First-principles data

Calculations on Ba3PtAs4 (space group Immm) with r2SCAN meta-GGA yield a computed gap between filled and empty levels of 0.000 eV.
With HISS, we obtain for a neutral Zn_i center in Cd4S4Se3Zn3 (space group R3m, #160) (simulation box of 42 atoms) a computed gap between filled and empty levels of 1.024 eV.
Calculations on Ru substituting for W in hexagonal WSi2 (space group P6222) (1 in 9) with HSE06 hybrid DFT yield a computed gap between filled and empty levels of 0.000 eV.
With HSE06 hybrid DFT, we obtain for Zn substituting for Co in AgCoF4 (space group Cmmm) (1 in 4) (remark: not the ground state) a computed gap between filled and empty levels of 0.535 eV, a net spin moment of the cell of 11 μB and a largest spin moment on one atom of 3.253 μB.
With SOGGA, we obtain for a neutral V_Te center (site 1 of 5) in Sb4SeTe5 (space group Cm, #8) (simulation box of 30 atoms) a computed gap between filled and empty levels of 0.106 eV.
Calculations on a P_S center (4-fold site) in MgS8V4 (space group F-43m, #216) (1 of 32 replaced) with optPBE-vdW yield a computed gap between filled and empty levels of 0.045 eV.
With r²SCAN+D3(BJ)-ATM, we obtain for a neutral V_P center (site 5 of 7) in Al5GaInP7 (space group R3m, #160) (simulation box of 42 atoms) a computed gap between filled and empty levels of 0.120 eV.
Calculations on a P_S center (site 2 of 4) in Ga5In3S4Se4 (space group P1, #1) (1 of 8 replaced) with rVV10 (remark: doubtful: the moment doesn't fit the electron count, so bands are partly filled on this k-mesh) yield a computed gap between filled and empty levels of 0.000 eV.
Calculations on a neutral V_Co center in AsCoO4 (space group Pnc2, #30) (simulation box of 48 atoms) with HSE06 hybrid DFT yield a computed gap between filled and empty levels of 1.982 eV, a net spin moment of the cell of 3 μB and a largest spin moment on one atom of 0.839 μB.
Calculations on a Cl_Te center (next to 2 Sb and 1 Sc) in SbScSe2Te (space group P1, #1) (1 of 6 replaced) with HSE06+D3(BJ) yield a computed gap between filled and empty levels of 0.000 eV.
With DD-PBE0, we obtain for a neutral P_Ga center in GaIn3P3Sb (space group Amm2, #38) (simulation box of 32 atoms) a computed gap between filled and empty levels of 0.000 eV.
Calculations on an In_Ge center (site 2 of 2) in Ge2S3Sb4Te5 (space group Cm, #8) (1 of 6 replaced) with DFT-LDA yield a computed gap between filled and empty levels of 0.000 eV.
With mBEEF, we obtain for a Mn_Ge center in Cu2GeTe4Zn (space group I-42m, #121) (1 of 4 replaced) (remark: doubtful: the moment doesn't fit the electron count, so bands are partly filled on this k-mesh) a computed gap between filled and empty levels of 0.000 eV.
With HLE17, we obtain for Al2As3Ga2Sb (space group P3m1, #156) a computed gap between filled and empty levels of 0.142 eV.
Calculations on an Au_Zn center in As2Ba2Zn (space group C2/c, #15) (1 of 6 replaced) with HSE06 hybrid DFT yield a computed gap between filled and empty levels of 0.000 eV.
With GGA-PBEsol, we obtain for a Zr_Sn center in Hf2SSe5Sn (space group P3m1, #156) (1 of 4 replaced) a computed gap between filled and empty levels of 0.041 eV.
Calculations on GaIn7Se8 (space group P3m1, #156) with rVV10 yield a computed gap between filled and empty levels of 0.019 eV.
Calculations on Rh substituting for Ge in rutile GeO2 (space group P42/mnm) (1 in 16) with r²SCAN0 yield a computed gap between filled and empty levels of 3.024 eV, a net spin moment of the cell of 1 μB and a largest spin moment on one atom of 0.645 μB.
Calculations on a Zn_Cd center in CdCu2S4Sn (space group Pmn21, #31) (1 of 4 replaced) with DFT-LDA yield a computed gap between filled and empty levels of 0.027 eV.
Calculations on a neutral V_Cr center in CrFO4Y (space group C2/m, #12) (simulation box of 28 atoms) with LC-ωPBE yield a computed gap between filled and empty levels of 7.070 eV.
Calculations on a neutral V_As center in AsIn4N2P (space group P-42m, #111) (simulation box of 32 atoms) with GGA-PBEsol yield a computed gap between filled and empty levels of 0.000 eV.
With HSE06 hybrid DFT, we obtain for SrFeO6I (space group P312) (remark: not the ground state) a computed gap between filled and empty levels of 3.120 eV and a largest spin moment on one atom of 4.173 μB.
With HSE06 hybrid DFT, we obtain for Cl substituting for Se (site 3 of 3) in Cd2Hg3Se3Te2 (space group Cm) (1 in 9) a computed gap between filled and empty levels of 0.000 eV.
With GGA-PBEsol, we obtain for a Cl_O center (site 2 of 4) in O4STe (space group Cc, #9) (1 of 16 replaced) a computed gap between filled and empty levels of 0.645 eV.
With r2SCAN meta-GGA, we obtain for a Sn_Nb center in Nb2O5 (space group P-1, #2) (1 of 8 replaced) a computed gap between filled and empty levels of 0.868 eV.
With HSE06 hybrid DFT, we obtain for a Fe_Ti center in tetragonal Mg2O4Ti (1 of 4 replaced) a computed gap between filled and empty levels of 3.202 eV, a net spin moment of the cell of 2 μB and a largest spin moment on one atom of 2.028 μB.
Calculations on Sb substituting for C in AcCN2F (space group P21/m) (1 in 6) with DFT-LDA yield a computed gap between filled and empty levels of 0.285 eV.
With HSE12s, we obtain for Mo3RbS3 (space group P63/m, #176) a computed gap between filled and empty levels of 0.000 eV.
With GGA-PBEsol, we obtain for a Pd_Ni center (site 3 of 3) in Ni3O6Pt (space group R3, #146) (1 of 12 replaced) a computed gap between filled and empty levels of 0.000 eV.
Calculations on a neutral V_Zn center (site 3 of 3) in KNaO4Zn3 (space group Cm, #8) (simulation box of 27 atoms) with DD-r²SCANH yield a computed gap between filled and empty levels of 1.568 eV, a net spin moment of the cell of 2 μB and a largest spin moment on one atom of 0.835 μB.
Calculations on a neutral V_P center (site 1 of 2) in Al4AsNP2 (space group Pmm2, #25) (simulation box of 32 atoms) with HLE17 yield a computed gap between filled and empty levels of 0.167 eV.
Calculations on a neutral H_i center in AgF6KRu (space group P312, #149) (simulation box of 27 atoms) with HSE06 hybrid DFT yield a computed gap between filled and empty levels of 0.114 eV, a net spin moment of the cell of 5 μB and a largest spin moment on one atom of 1.369 μB.